Calculations on YBrCl2 (P1) with r2SCAN+D3(BJ)-ATM yield an enthalpy of formation of -2.6 eV per atom. With r²SCAN, we obtain for Sc4Ru3Ir (Im-3m) an enthalpy of formation of -0.7 eV per atom. Calculations on Sc2As (P-62m) with PET-MAD-S 1.6 (machine-learned potential) yield an enthalpy of formation of -1.1 eV per atom. With PET-MAD-S 1.6 (machine-learned potential), we obtain for ScLa2Zn3 (P4/mmm) an enthalpy of formation of -0.3 eV per atom. With optB88-vdW, we obtain for TiSnPtSe6 (P312) an enthalpy of formation of -0.6 eV per atom. With SG4, we obtain for In4NAs3 (Cm) an enthalpy of formation of 0.0 eV per atom. With MS-B86bl, we obtain for MgLu2CoO6 (R-3) (remark: doubtful: it includes the strain energy of another functional's geometry) an enthalpy of formation of -2.4 eV per atom. With r2SCAN+SOC, we obtain for FrK3F4 (Cmmm) an enthalpy of formation of -2.8 eV per atom. With r²SCAN, we obtain for Ru2PtAl3 (Cmmm) an enthalpy of formation of -1.0 eV per atom. With LDA, we obtain for Y6InBiO2 (Fm-3m) an enthalpy of formation of -1.6 eV per atom. With HSE06, we obtain for ordered In0.5Ga0.5As0.5Sb0.5 (Cc) an enthalpy of formation of -0.3 eV per atom. Calculations on Mg2BeHgZn2Te3S3 (P1) with LDA (remark: doubtful: it includes the strain energy of another functional's geometry) yield an enthalpy of formation of -0.7 eV per atom.